HSE06 predicts that Rh on In's site in bixbyite In2O3 [Ia-3] (in its lowest form at each charge) (remark: the supercell may bias an open shell's anisotropy; not checked against measurements) has a defect level E(+2/+1) − Ev, hydrostatic strain with ΔV/V₀ = -1.5% of 0.396 eV, a defect level E(+2/+1) − Ev, hydrostatic strain with ΔV/V₀ = +1.5% of 0.489 eV, a charge transition level ε(+2/+1) relative to the VBM at -2% biaxial strain in the (001) plane, most favorable defect orientation of 0.355 eV, a charge transition level ε(+2/+1) relative to the VBM at +2% biaxial strain in the (001) plane, most favorable defect orientation of 0.526 eV, a CTL (+2/+1) from the valence band edge at -1% strain, [110] uniaxial loading, most favourable orientation of 0.443 eV and a CTL (+2/+1) from the valence band edge at +1% strain, [110] uniaxial loading, most favourable orientation of 0.460 eV.
HSE06 gives O on N's site next to O on N's site in wurtzite AlN [P63mc] (in its lowest form at each charge) (remark: not checked against measurements) a defect level E(0/-2) − Ev, hydrostatic strain with ΔV/V₀ = -1.5% of 5.496 eV, a defect level E(0/-2) − Ev, hydrostatic strain with ΔV/V₀ = +1.5% of 5.399 eV, a (0/-2) charge transition level above the VBM at -2% biaxial strain in the (001) plane of 5.744 eV, a (0/-2) charge transition level above the VBM at +2% biaxial strain in the (001) plane of 5.159 eV, a CTL (0/-2) from the valence band edge at -1% strain, [100] uniaxial loading, most favourable orientation of 5.541 eV and a CTL (0/-2) from the valence band edge at +1% strain, [100] uniaxial loading, most favourable orientation of 5.438 eV.
HSE06 predicts that the carbon–copper complex (C_O–Cu_i) in baddeleyite-type HfO2 (in its lowest form at each charge) (remark: the supercell may bias an open shell's anisotropy; not checked against measurements) has a defect level E(0/-1) − Ev, hydrostatic strain with ΔV/V₀ = -1.5% of 2.921 eV, a defect level E(0/-1) − Ev, hydrostatic strain with ΔV/V₀ = +1.5% of 2.859 eV, a (0/-1) charge transition level above the VBM at -2% biaxial strain in the (001) plane of 3.009 eV, a (0/-1) charge transition level above the VBM at +2% biaxial strain in the (001) plane of 2.835 eV, a Fermi level above EV at which the stable charge state changes between 0 and -1, at -1% strain under uniaxial stress along [100] of 2.945 eV and a Fermi level above EV at which the stable charge state changes between 0 and -1, at +1% strain under uniaxial stress along [100] of 2.815 eV.
HSE06 predicts that the phosphorus–nitrogen complex (P_C–N_i) in 4H-SiC [P6_3mc] (in its lowest form at each charge) (remark: the pair may not be bound; its two charges lie on unlike sites or axes; not checked against measurements) has a defect level E(+2/0) − Ev, hydrostatic strain with ΔV/V₀ = -1.5% of 0.945 eV, a defect level E(+2/0) − Ev, hydrostatic strain with ΔV/V₀ = +1.5% of 0.873 eV, a (+2/0) charge transition level above the VBM at -2% biaxial strain in the (001) plane of 0.813 eV, a (+2/0) charge transition level above the VBM at +2% biaxial strain in the (001) plane of 0.794 eV, a CTL (+2/0) from the valence band edge at -1% strain, [100] uniaxial loading, most favourable orientation of 0.824 eV and a CTL (+2/0) from the valence band edge at +1% strain, [100] uniaxial loading, most favourable orientation of 0.860 eV.
HSE06 predicts that a substitutional beryllium impurity (Be_C) in cubic diamond (C) (in its lowest form at each charge) has a defect level E(-1/-2) − Ev, hydrostatic strain with ΔV/V₀ = -1.5% of 2.256 eV, a defect level E(-1/-2) − Ev, hydrostatic strain with ΔV/V₀ = +1.5% of 2.261 eV, a charge transition level ε(-1/-2) relative to the VBM at -2% biaxial strain in the (001) plane, most favorable defect orientation of 2.184 eV, a charge transition level ε(-1/-2) relative to the VBM at +2% biaxial strain in the (001) plane, most favorable defect orientation of 2.059 eV, a CTL (-1/-2) from the valence band edge at -1% strain, [110] uniaxial loading, most favourable orientation of 2.246 eV and a CTL (-1/-2) from the valence band edge at +1% strain, [110] uniaxial loading, most favourable orientation of 2.223 eV.
HSE06 predicts that Se on Si's site in zinc-blende SiGe [F-43m] (an ordered alloy, in its lowest form at each charge) (remark: not checked against measurements) has a defect level E(+2/+1) − Ev, hydrostatic strain with ΔV/V₀ = -1.5% of 0.396 eV, a defect level E(+2/+1) − Ev, hydrostatic strain with ΔV/V₀ = +1.5% of 0.399 eV, a (+2/+1) charge transition level above the VBM at -2% biaxial strain in the (001) plane of 0.284 eV, a (+2/+1) charge transition level above the VBM at +2% biaxial strain in the (001) plane of 0.217 eV, a Fermi level above EV at which the stable charge state changes between +2 and +1, at -1% strain under uniaxial stress along [110] of 0.323 eV and a Fermi level above EV at which the stable charge state changes between +2 and +1, at +1% strain under uniaxial stress along [110] of 0.353 eV.
HSE06 gives a tantalum interstitial defect (Ta_i) in diamond cubic Si (in its lowest form at each charge) (remark: the spin is unsure) a defect level E(+2/+1) − Ev, hydrostatic strain with ΔV/V₀ = -1.5% of 0.242 eV, a defect level E(+2/+1) − Ev, hydrostatic strain with ΔV/V₀ = +1.5% of 0.288 eV, a charge transition level ε(+2/+1) relative to the VBM at -2% biaxial strain in the (001) plane, most favorable defect orientation of 0.108 eV, a charge transition level ε(+2/+1) relative to the VBM at +2% biaxial strain in the (001) plane, most favorable defect orientation of 0.113 eV, a CTL (+2/+1) from the valence band edge at -1% strain, [110] uniaxial loading, most favourable orientation of 0.180 eV and a CTL (+2/+1) from the valence band edge at +1% strain, [110] uniaxial loading, most favourable orientation of 0.231 eV.
HSE06 gives the boron–boron complex (B_Mg–B_Mg) in B1 MgO (in its lowest form at each charge) (remark: not checked against measurements) a defect level E(+2/0) − Ev, hydrostatic strain with ΔV/V₀ = -1.5% of 3.685 eV, a defect level E(+2/0) − Ev, hydrostatic strain with ΔV/V₀ = +1.5% of 3.741 eV, a charge transition level ε(+2/0) relative to the VBM at -2% biaxial strain in the (001) plane, most favorable defect orientation of 3.635 eV, a charge transition level ε(+2/0) relative to the VBM at +2% biaxial strain in the (001) plane, most favorable defect orientation of 3.746 eV, a CTL (+2/0) from the valence band edge at -1% strain, [110] uniaxial loading, most favourable orientation of 3.650 eV and a CTL (+2/0) from the valence band edge at +1% strain, [110] uniaxial loading, most favourable orientation of 3.656 eV.
HSE06 predicts that an oxygen divacancy (V_O–V_O) in α-Al2O3 [R-3c] (in its lowest form at each charge) (remark: the supercell may bias an open shell's anisotropy; not checked against measurements) has a defect level E(+2/+1) − Ev, hydrostatic strain with ΔV/V₀ = -1.5% of 3.671 eV, a defect level E(+2/+1) − Ev, hydrostatic strain with ΔV/V₀ = +1.5% of 3.823 eV, a (+2/+1) charge transition level above the VBM at -2% biaxial strain in the (001) plane of 3.527 eV, a (+2/+1) charge transition level above the VBM at +2% biaxial strain in the (001) plane of 3.772 eV, a CTL (+2/+1) from the valence band edge at -1% strain, [100] uniaxial loading, most favourable orientation of 3.714 eV and a CTL (+2/+1) from the valence band edge at +1% strain, [100] uniaxial loading, most favourable orientation of 3.766 eV.
HSE06 predicts that a vacancy on the phosphorus sublattice (V_P) in zinc-blende GaP [F-43m] (in its lowest form at each charge) (remark: not checked against measurements) has a defect level E(+1/-1) − Ev, hydrostatic strain with ΔV/V₀ = -1.5% of 1.112 eV, a defect level E(+1/-1) − Ev, hydrostatic strain with ΔV/V₀ = +1.5% of 1.231 eV, a charge transition level ε(+1/-1) relative to the VBM at -2% biaxial strain in the (001) plane, most favorable defect orientation of 0.830 eV, a charge transition level ε(+1/-1) relative to the VBM at +2% biaxial strain in the (001) plane, most favorable defect orientation of 1.054 eV, a CTL (+1/-1) from the valence band edge at -1% strain, [110] uniaxial loading, most favourable orientation of 1.071 eV and a CTL (+1/-1) from the valence band edge at +1% strain, [110] uniaxial loading, most favourable orientation of 1.150 eV.
HSE06 predicts that a bismuth dopant on a silicon site (Bi_Si) in β-Si3N4 (in its lowest form at each charge) (remark: not checked against measurements) has a defect level E(+1/-1) − Ev, hydrostatic strain with ΔV/V₀ = -1.5% of 1.943 eV, a defect level E(+1/-1) − Ev, hydrostatic strain with ΔV/V₀ = +1.5% of 2.005 eV, a (+1/-1) charge transition level above the VBM at -2% biaxial strain in the (001) plane of 2.016 eV, a (+1/-1) charge transition level above the VBM at +2% biaxial strain in the (001) plane of 1.895 eV, a CTL (+1/-1) from the valence band edge at -1% strain, [100] uniaxial loading, most favourable orientation of 1.918 eV and a CTL (+1/-1) from the valence band edge at +1% strain, [100] uniaxial loading, most favourable orientation of 1.897 eV.
HSE06 gives a manganese dopant on a zirconium site (Mn_Zr) in monoclinic ZrO2 (in its lowest form at each charge) (remark: the supercell may bias an open shell's anisotropy; not checked against measurements) a defect level E(0/-1) − Ev, hydrostatic strain with ΔV/V₀ = -1.5% of 2.024 eV, a defect level E(0/-1) − Ev, hydrostatic strain with ΔV/V₀ = +1.5% of 1.829 eV, a (0/-1) charge transition level above the VBM at -2% biaxial strain in the (001) plane of 2.271 eV, a (0/-1) charge transition level above the VBM at +2% biaxial strain in the (001) plane of 1.603 eV, a Fermi level above EV at which the stable charge state changes between 0 and -1, at -1% strain under uniaxial stress along [100] of 1.986 eV and a Fermi level above EV at which the stable charge state changes between 0 and -1, at +1% strain under uniaxial stress along [100] of 1.855 eV.
HSE06 gives an aluminum dopant on a germanium site (Al_Ge) in rutile GeO2 [P4_2/mnm] (in its lowest form at each charge) (remark: the supercell may bias an open shell's anisotropy; not checked against measurements) a defect level E(0/-1) − Ev, hydrostatic strain with ΔV/V₀ = -1.5% of 0.226 eV, a defect level E(0/-1) − Ev, hydrostatic strain with ΔV/V₀ = +1.5% of 0.260 eV, a (0/-1) charge transition level above the VBM at -2% biaxial strain in the (001) plane of 0.222 eV, a (0/-1) charge transition level above the VBM at +2% biaxial strain in the (001) plane of 0.284 eV, a Fermi level above EV at which the stable charge state changes between 0 and -1, at -1% strain under uniaxial stress along [100] of 0.246 eV and a Fermi level above EV at which the stable charge state changes between 0 and -1, at +1% strain under uniaxial stress along [100] of 0.253 eV.
HSE06 predicts that interstitial N in wurtzite GaN [P63mc] (in its lowest form at each charge) (remark: not checked against measurements) has a defect level E(0/-1) − Ev, hydrostatic strain with ΔV/V₀ = -1.5% of 2.606 eV, a defect level E(0/-1) − Ev, hydrostatic strain with ΔV/V₀ = +1.5% of 2.588 eV, a (0/-1) charge transition level above the VBM at -2% biaxial strain in the (001) plane of 2.560 eV, a (0/-1) charge transition level above the VBM at +2% biaxial strain in the (001) plane of 2.483 eV, a CTL (0/-1) from the valence band edge at -1% strain, [100] uniaxial loading, most favourable orientation of 2.542 eV and a CTL (0/-1) from the valence band edge at +1% strain, [100] uniaxial loading, most favourable orientation of 2.565 eV.
HSE06 gives a vacancy of Ga in zinc-blende GaAs [F-43m] (in its lowest form at each charge) a defect level E(-2/-3) − Ev, hydrostatic strain with ΔV/V₀ = -1.5% of 0.711 eV, a defect level E(-2/-3) − Ev, hydrostatic strain with ΔV/V₀ = +1.5% of 0.720 eV, a charge transition level ε(-2/-3) relative to the VBM at +2% biaxial strain in the (001) plane, most favorable defect orientation of 0.596 eV, a CTL (-2/-3) from the valence band edge at -1% strain, [110] uniaxial loading, most favourable orientation of 0.680 eV and a CTL (-2/-3) from the valence band edge at +1% strain, [110] uniaxial loading, most favourable orientation of 0.699 eV.
HSE06 predicts that the aluminum–vacancy complex (Al_Si–V_O) in quartz (SiO2) [P3_221] (in its lowest form at each charge) (remark: its two charges lie on unlike sites or axes; not checked against measurements) has a defect level E(+1/-1) − Ev, hydrostatic strain with ΔV/V₀ = -1.5% of 3.932 eV, a defect level E(+1/-1) − Ev, hydrostatic strain with ΔV/V₀ = +1.5% of 3.932 eV, a (+1/-1) charge transition level above the VBM at -2% biaxial strain in the (001) plane of 3.948 eV, a (+1/-1) charge transition level above the VBM at +2% biaxial strain in the (001) plane of 3.924 eV, a CTL (+1/-1) from the valence band edge at -1% strain, [100] uniaxial loading, most favourable orientation of 3.935 eV and a CTL (+1/-1) from the valence band edge at +1% strain, [100] uniaxial loading, most favourable orientation of 3.915 eV.
HSE06 predicts that a vacancy of Ga in InGaZnO4 [P2/m] (with its cations ordered, in its lowest form at each charge) (remark: a doubtful state; the supercell may bias an open shell's anisotropy; not checked against measurements) has a defect level E(0/-3) − Ev, hydrostatic strain with ΔV/V₀ = -1.5% of 1.671 eV, a defect level E(0/-3) − Ev, hydrostatic strain with ΔV/V₀ = +1.5% of 1.683 eV, a (0/-3) charge transition level above the VBM at -2% biaxial strain in the (001) plane of 1.755 eV, a (0/-3) charge transition level above the VBM at +2% biaxial strain in the (001) plane of 1.603 eV, a Fermi level above EV at which the stable charge state changes between 0 and -3, at -1% strain under uniaxial stress along [100] of 1.676 eV and a Fermi level above EV at which the stable charge state changes between 0 and -3, at +1% strain under uniaxial stress along [100] of 1.678 eV.
HSE06 predicts that an oxygen–zinc divacancy (V_O–V_Zn) in wurtzite ZnO [P6_3mc] (in its lowest form at each charge) (remark: not checked against measurements) has a defect level E(+1/0) − Ev, hydrostatic strain with ΔV/V₀ = -1.5% of 0.452 eV, a defect level E(+1/0) − Ev, hydrostatic strain with ΔV/V₀ = +1.5% of 0.524 eV, a (+1/0) charge transition level above the VBM at -2% biaxial strain in the (001) plane of 0.420 eV, a (+1/0) charge transition level above the VBM at +2% biaxial strain in the (001) plane of 0.554 eV, a CTL (+1/0) from the valence band edge at -1% strain, [100] uniaxial loading, most favourable orientation of 0.470 eV and a CTL (+1/0) from the valence band edge at +1% strain, [100] uniaxial loading, most favourable orientation of 0.487 eV.
HSE06 gives a chromium dopant on a silicon site (Cr_Si) in Si2N2O [Cmc2_1] (in its lowest form at each charge) (remark: the supercell may bias an open shell's anisotropy; not checked against measurements) a defect level E(0/-1) − Ev, hydrostatic strain with ΔV/V₀ = -1.5% of 3.365 eV, a defect level E(0/-1) − Ev, hydrostatic strain with ΔV/V₀ = +1.5% of 3.222 eV, a (0/-1) charge transition level above the VBM at -2% biaxial strain in the (001) plane of 3.466 eV, a (0/-1) charge transition level above the VBM at +2% biaxial strain in the (001) plane of 3.130 eV, a Fermi level above EV at which the stable charge state changes between 0 and -1, at -1% strain under uniaxial stress along [100] of 3.331 eV and a Fermi level above EV at which the stable charge state changes between 0 and -1, at +1% strain under uniaxial stress along [100] of 3.242 eV.
HSE06 gives a sulfur dopant on an oxygen site (S_O) in ordered Hf0.5Zr0.5O2 [Pc] (an ordered alloy, in its lowest form at each charge) (remark: not checked against measurements) a defect level E(+2/0) − Ev, hydrostatic strain with ΔV/V₀ = -1.5% of 1.915 eV, a defect level E(+2/0) − Ev, hydrostatic strain with ΔV/V₀ = +1.5% of 2.009 eV, a (+2/0) charge transition level above the VBM at -2% biaxial strain in the (001) plane of 1.949 eV, a (+2/0) charge transition level above the VBM at +2% biaxial strain in the (001) plane of 1.996 eV, a Fermi level above EV at which the stable charge state changes between +2 and 0, at -1% strain under uniaxial stress along [100] of 1.959 eV and a Fermi level above EV at which the stable charge state changes between +2 and 0, at +1% strain under uniaxial stress along [100] of 1.961 eV.
HSE06 predicts that a nickel dopant on a lanthanum site (Ni_La) in hexagonal La2O3 (in its lowest form at each charge) (remark: the supercell may bias an open shell's anisotropy; not checked against measurements) has a defect level E(-1/-2) − Ev, hydrostatic strain with ΔV/V₀ = -1.5% of 3.648 eV, a defect level E(-1/-2) − Ev, hydrostatic strain with ΔV/V₀ = +1.5% of 3.515 eV, a (-1/-2) charge transition level above the VBM at -2% biaxial strain in the (001) plane of 3.970 eV, a (-1/-2) charge transition level above the VBM at +2% biaxial strain in the (001) plane of 3.075 eV, a CTL (-1/-2) from the valence band edge at -1% strain, [100] uniaxial loading, most favourable orientation of 3.586 eV and a CTL (-1/-2) from the valence band edge at +1% strain, [100] uniaxial loading, most favourable orientation of 3.529 eV.